Simulation summary

aqueous [In(C3H4N2)2(OH)(H2O)3]²⁺, octahedral, singlet, ligand bound by 2 ring N, protonated at ring N ×2; ligand, in any protonation state: imidazole
functional: ωB97M-V/SMD//B3LYP-D4 with no outer waters
intrinsic atomic orbital partial charge on indium: 1.55 e
mean intrinsic atomic orbital charge per imidazole ligand: 0.30 e
average H2O ligand charge (IAO): 0.16 e
hydroxide ligand IAO charge: -0.62 e
IAO charge on the most positive H: 0.437 e

a bilayer of α-In2Se3-type Ga2Te3 (fourfold side up) on α-In2Se3-type Ga2Te3 (fourfold side down) in AbBcA AcBbA stacking, sites lettered from the bottom, anions in capitals
functional: rev-vdW-DF2
remark: not checked against measurements; rough, as the gap is nearly or fully closed; a layer's own planes slip at some shifts, so it may keep its form only by symmetry; sensitive to the choice of valence shells
energy difference relative to the AbBcA BaCcB stacking configuration: 129.78 meV per unit cell
distance from the top atomic plane of the lower layer to the bottom atomic plane of the upper layer: 4.054 angstrom

parallel-plate capacitor of wurtzite-type Zn0.67Mg0.33O(0001) with both Cu(111) plates grounded, single-domain film of 8 cation layers, minority cations ordered in zigzag chains, sharp interfaces, fcc Cu electrodes strained to the film lattice
functional: LDA on r²SCAN+rVV10 geometries
remark: the same calculation in r2SCAN+rVV10 missed its lab check; a band edge is near the Fermi level in r2SCAN+rVV10, so carriers may spill into the film; includes any change in the interface's bonding
ΔφBn on switching P from pointing toward the electrode to pointing away from it: -0.26 eV

SiO2 on strain-free, (001)-oriented Si0.25Ge0.75, added F atom (bonded to 1 Ge at 1.76 Å; 0.2 Å into the amorphous SiO2 from the interface) at a Ge dangling bond (backed by two Si and one Ge) with added F (charge 0; 0.6 Å into the Si0.25Ge0.75 from the interface) in a stack
functional: PBEsol ΔSCF on HSE06 geometries
remark: atoms' shifts narrowly missed their lab check; one small model of the interface; the alloy is an ordered stand-in
F 1s BE referenced to the Si0.25Ge0.75 VBM (calibrated to a single experimental peak): 684.19 eV